Simulation summary

compound; case; method; remark; result
MoOCl₄* + Al* → MoOCl₃* + AlCl* step on the (321) surface of Mo; -; harmonic transition-state theory on r²SCAN+rVV10//rev-vdW-DF2; "the same calculation in rev-vdW-DF2 missed its lab check on barriers; the path may rise further; only an estimate, as no saddle converged; further bonds break past the saddle"; "common logarithm of the rate constant of the forward reaction in s⁻¹ per site, at 200 °C and unit coverages 9.4; common logarithm of the rate constant of the forward reaction in s⁻¹ per site, at 300 °C and unit coverages 9.9; common logarithm of the rate constant of the forward reaction in s⁻¹ per site, at 400 °C and unit coverages 10.3; log10 kb (s⁻¹ per site, unit coverages) at 300 °C -1.6"
surface reaction CO(ads) → C(ads) + O(ads) on Ru(101̄5) with 14.8 preadsorbed O atoms per nm²; supercell area of 1.35 nm²; harmonic transition-state theory on RPBE//rev-vdW-DF2; "the barrier may be too high, as the path starts above the reactants' lowest state; the surface itself rearranges; the layer rearranges into a higher form than its reference, and a lower one may exist; the search may have missed a lower arrangement of the layer"; "log10(kf/s⁻¹) at 200 °C -24.5; log10(kf/s⁻¹) at 300 °C -18.2; log10(kf/s⁻¹) at 400 °C -13.7; log10 of the reactive sticking probability at 300 °C, assuming no blocking by the layer -29.7"